## thermal ALD of HfSi on Si-terminated HfSi(210) (axes b < c < a) from Hf(CH3O)(MeCp)2(CH3), then Si2Cl6, then H2, doses: 10 Pa for 2 s then 100 Pa for 10 s then 100 Pa for 10 s, with 5 s purges
a mean-field microkinetic model on rev-vdW-DF2 (worse than guessing on published processes) results
remark: this model missed its lab check; the model has no sink for the precursor's carbon, so any that stays limits growth; some by-products' volatility is assumed; no growth of HfSi, with solid HfO2 favoured; that may be false, as this functional puts deposition too far uphill
net Hf growth per cycle at 400 °C: 0.00 atoms/nm²
net Si growth per cycle at 400 °C: 0.00 atoms/nm²